Computed values

WIr2Co (Ama2, No. 40) by DFT-HSE06 (remark: doubtful) -> lowest optical phonon frequency at Γ (imaginary shown as negative) 109.0 cm-1
calcium ferrite-type CaAl2O4, under biaxial strain of +3% in the (001) plane by r2SCANh -> calculated minimum direct energy gap 6.644 eV
TiSi2C3 (P3m1, No. 156) by r2SCAN+rVV10 -> electronic density of states near the Fermi level (within about 0.2 eV) 0.458 states/eV per atom
NbCr2Se5S (Cm, No. 8), +0.5% uniaxial strain parallel to [010] by rev-vdW-DF2 -> a-axis lattice constant 13.18 Å, unit-cell edge length b 3.488 Å, unit-cell edge length c 8.234 Å, calculated density 5.721 g cm⁻³, ⟨dNN⟩ 2.446 Å, shortest Se nearest-neighbour distance 2.465 Å
ZrNbGaC (P-6m2, No. 187), P-6m2 chemical order, 0% hetero-pairs by r2SCAN+rVV10 -> formation energy per atom -0.74 eV/atom
V2MoS6 (P-6m2, No. 187) by DFT-HSE06 -> magnetic moment per atom 0.22 μB per atom
Ir3Au2 (R-3m, No. 166) by PET-OMat-S (machine-learned potential) -> atomic volume 15.8 A^3/atom
HfPt2S6 (P-31m, No. 162) by rev-vdW-DF2 -> B0 36 GPa